DFT results

Si dangling bond with mixed back-bonding (two O, one Si) near SiO2-covered Si(001), model 2, 0.9 Å into the amorphous SiO2 from interface 1, total charge +1, reaction: Si-F → bare Si + F in a nearby bond | DFT-HSE06 (remark: one path at one site in one model; the bonds that change differ from those named; not checked against measurements) | energy of the final state relative to the neutral passivated site alone and a hole at the valence edge of Si 0.87 eV